First-principles data

1. In2Ga3AlP6 in Pmm2: DFT-PBEsol (remark: doubtful) εs 12.9
2. Ca4OS3 in Pmn21, No. 31: DFT-r2SCAN εs 7.7
3. KNa2BiBr6 in R3: DFT-PBEsol εs 7.9
4. SrCa3O8 in P2: DFT-PBEsol εs 9.2